Calculated properties

[PBEsol] ordered PbTe0.25Se0.75 (No. 221), Al_Pb (next to 4 Se and 2 Te), 1/16 substitution: lattice constant a = 6.189 Å, mean distance from the doped site to its 6 nearest neighbours = 2.983 Å, change in volume per atom = -0.532 %
[PBEsol] Fe3Co2Ni (No. 65): formation energy = 0.01 eV/atom
[PBE] VNbN2 (P3m1), (11-20) surface, 4.7 Å film: work function = 3.58 eV
[SevenNet-l3i5 (machine-learned potential)] magnesium metasilicate (No. 12), Al_Mg, 1/6 substitution (remark: doubtful: it relaxed to a cell whose proportions differ from the given one's by over 8%): substitution energy = 0.94 eV
[r²SCAN+D3(BJ)] Sn2AsPCl2 (No. 6), 2D form, 2 layers thick (remark: doubtful): electron affinity = 4.06 eV
[HSEsol] MgSnSSe (No. 160), (11-20) surface plane, 3.9 Å thick film: calculated smallest direct gap = 3.217 eV
[PBE] SnSiC2 (P3m1): lattice constant a = 3.348 Å, lattice constant c = 11.02 Å, density = 5.302 g/cm³, mean distance to the nearest neighbour = 1.985 Å, shortest distance between two atoms = 1.860 Å
[PBEsol] ordered Mg0.5Zn0.5O (No. 166), Va_Zn^{0}, 28-atom supercell under +2.4% (0001) biaxial strain ({111} of the parent cubic lattice): mean outward shift of the defect site's first shell of neighbours = 0.159 Å, largest shift of a host atom = 0.164 Å
[PBEsol] tetragonal strontium hafnium oxide (No. 140), (100) surface plane, 11.4 Å thick film (remark: doubtful): calculated band gap = 3.88 eV; vs expt.: bulk SrHfO3 (cubic perovskite, Pm-3m): band gap 6.1 eV
[PBE] rock-salt zirconium(IV) carbide, (110) surface plane, 5.0 Å thick film: density of states within about 0.2 eV of the Fermi level = 0.535 states/eV per atom
[r2SCAN] Ti2HfCN2 (No. 139), (110) surface plane, 6.6 Å thick film: density of states within about 0.2 eV of the Fermi level = 0.275 states/eV per atom
[PBEsol] Sc2Pt3Si2 (No. 55), (010) surface plane, 8.7 Å thick film: surface energy = 2.01 J/m2
[PBEsol] beta-niobium subnitride (No. 162), Ta_Nb, 16.7% Ta doping: density of states within about 0.4 eV of the Fermi level = 0.406 states/eV per atom
[PBEsol] ordered Sn0.5Ge0.5 (No. 44), (010) surface plane, 7.2 Å thick hydrogen-passivated film: electron affinity = 4.48 eV
[SCAN] CoPt2NiSi4 (Pm), Ag substituting for Pt (next to 2 Co, 2 Pt and 6 Si), under +0.5% of biaxial strain in the (001) plane (on the ordered crystal's own axes), 25% Ag: density of states within about 0.4 eV of the Fermi level = 0.283 states/eV per atom
[SCAN] SrCuP (P63/mmc), neutral P vacancy, 24-atom cell, from the pure elements (remark: doubtful: it includes the strain energy of another functional's geometry): formation energy = 3.98 eV